GaVO₄ (gallium vanadate) (I-4) by r2SCAN meta-GGA → net magnetization 0.00 μB/atom
CuIn₁₅Te₈S₁₆ (Cm) by HSEsol → net magnetization 0.05 μB/atom
AgCuMgSiTe₄ (I-4) by HSE06 hybrid DFT → net magnetization 0.00 μB/atom
Th₃As₅S (C2/m) by r2SCAN meta-GGA → net magnetization 0.00 μB/atom
BaThCuZnSi₂ (P2₁/m) by r2SCAN meta-GGA → net magnetization 0.00 μB/atom
Lu₁₅W₈MoO₄₈ (P1) by HSEsol (remark: the magnetic order is undecided) → net magnetization 0.04 μB/atom
TiTaMoC₃ (Cmcm) by r2SCAN meta-GGA → net magnetization 0.00 μB/atom
Ti₅B₆ (Cmmm) by GGA-PBEsol → net magnetization 0.00 μB/atom